Calculated properties

Ga4N3P (space group Amm2)
functional: hybrid DFT (HSE06)
remark: doubtful: it includes the strain energy of another functional's geometry
E_f: -0.3 eV atom⁻¹

NiV7 (space group Im-3m)
functional: DFT (r2SCAN)
ν (Hill average): 0.416
vL (polycrystal): 6.058 km s⁻¹
polycrystalline transverse sound velocity: 2.296 km s⁻¹
elastic-constant Debye temperature TD: 331.7 K